DFT results

At the r²SCAN level, cubic Pt<sub>7</sub>Pd (#225) (at 6 GPa) shows a cell volume per atom of 14.9 Å³ per atom.

At the DFT-LDA level, Ba2ZnMg (Imm2) shows a cell volume per atom of 31.3 Å³ per atom.

According to DFT-LDA, tetragonal Ru<sub>8</sub>Si (#139) (+2.4% uniaxial strain along [110]) has a D(E) averaged from about 0.2 eV below to about 0.2 eV above E<sub>F</sub> of 0.958 states/eV per atom.

According to r²SCAN, AlB2-type ScB<sub>2</sub> has a lattice parameter a of 3.147 Å, a c-axis lattice parameter of 3.533 Å, a calculated density of 3.649 g cm⁻³ and a mean NN distance of 2.056 Å. In the lab, it shows a = 3.146, c = 3.517 Å (AlB2 type) and a density of 3.65 g/cm³.

At the GGA-PBEsol level, monoclinic Zr<sub>4</sub>Ta<sub>4</sub>SiGe<sub>3</sub> (#6) (on the lattice of Zr4Mo4SiGe3) shows a computed band-gap energy of 0.00 eV.

According to HISS, tetragonal ordered In<sub>0.8</sub>Ga<sub>0.2</sub>Sb (#82) has a computed band-gap energy of 0.79 eV. Experiment gives In0.8Ga0.2Sb (alloy, F-43m) a band gap of 0.23 eV (polycrystal, 300 K, electrical and optical).

At the r²SCAN level, monoclinic Sc<sub>5</sub>Pb<sub>4</sub> (#12) shows an enthalpy of formation of -0.49 eV per atom.

According to PBEsol+DMFT, monoclinic HfZrFe<sub>7</sub> (#8) has a maximum PM-phase persistent d-shell moment of 1.351 μ_B, a largest instantaneous d-shell magnetic moment of 2.170 μ_B and a quasiparticle mass enhancement of 2.602.

According to r²SCAN, RbIrS2 (P63/mmc) has a cell volume per atom of 21.1 Å³ per atom.

According to GGA-PBEsol, orthorhombic K<sub>3</sub>TaSeTe<sub>3</sub> (#36) (Cm order with 39% unlike pairs) has a hole effective mass m<sub>h</sub>* harmonically averaged over directions of 0.693 m0 and an energy difference ΔE with respect to the R3m ordered configuration of 1.182 meV per atom.

According to r²SCAN+rVV10, trigonal Pt<sub>2</sub>PdCo<sub>3</sub> (#156) has a net magnetization of 1.14 μB per atom.

According to GGA-PBEsol, MnP-type PdGe (#62) (-3.6% biaxial strain in the (001) plane, other dimensions held) has a D(E) averaged from about 0.2 eV below to about 0.2 eV above E<sub>F</sub> of 0.238 states/eV per atom, a strain-induced change in total energy of 46.62 meV per atom and an average in-plane normal stress (+ tensile, − compressive) of -14.24 GPa.

According to r²SCAN, a sheet of ordered NaBr<sub>0.5</sub>I<sub>0.5</sub> (on the lattice of Ag2BrI) (remark: doubtful) has a conduction band minimum below the vacuum level of 2.18 eV.

According to GGA-PBEsol, trigonal BaMgAg<sub>2</sub>V<sub>2</sub>O<sub>8</sub> (#147) (+1.6% uniaxial strain along [0001]) has a computed lowest direct bandgap of 2.808 eV.

At the PET-OMat-S (machine-learned potential) level, orthorhombic Zr<sub>2</sub>PtSi<sub>2</sub> (#71) shows a B<sub>0</sub> of 151 GPa.

According to DFT-LDA, monoclinic C<sub>6</sub>H<sub>7</sub>NO<sub>3</sub> (#11) (at 1.5 GPa) has a computed band-gap energy of 2.96 eV.